Computed values

Measurements on GaN (P63mc) find an ionisation energy of 7.5 eV (p-type; sum of electron affinity and band gap). PBE0@PBE gives wurtzite gallium nitride (10-10) (space group P6_3mc, no. 186) (film thickness 8.3 Å) an ionization energy of 6.9 eV.
r²SCAN gives Ga substituting for Si (site 5 of 5) in Si5C3Ge2 (space group Cm) (20% Ga) a density of states within about 0.4 eV of the Fermi level of 0.097 states/eV per atom.
LDA predicts that AgAl5 (space group P2/m) has a lowest optical phonon at the zone centre (negative if imaginary) of 82.17 cm⁻¹.
PET-OMAD-S (machine-learned potential) predicts that Pb2SSe (space group C2/m, no. 12) has a formation energy of -0.5 eV/atom.
PET-OMat-S (machine-learned potential) predicts that a neutral C vacancy (V_C) (site 3 of 6) in PbSi5C6 (space group P3m1, no. 156) (pure-element reservoirs, 36-atom supercell) has a formation energy of 2.4 eV.
MACE-MPA-0 (machine-learned potential) predicts that PdPtTi2Si2 (space group Pmn2_1, no. 31) has a volume of 15 Å³/atom.
r²SCAN gives Pd on the Ag site (Pd_Ag) (site 1 of 2) in epsilon-SnAg3 (1 in every 24 substituted) (remark: doubtful: it includes the strain energy of another functional's geometry) a substitution energy of -0.8 eV.
When bulk HfO2 (amorphous) is measured, the band gap is 5.7 eV (electron energy loss spectroscopy). HSE03 gives rutile hafnium oxide (001) (space group P4_2/mnm, no. 136) (film thickness 4.8 Å) a calculated band gap of 3.6 eV.